{"compound": "HfNb4Ta", "space_group": "P-3m1, No. 164", "system": "pair: Hf Nb", "method": "a learned potential, in random cells that it relaxed and DFT didn't", "MLFF-predicted energy of ordering for MLFF-relaxed structures not relaxed in DFT [meV atom⁻¹]": 1}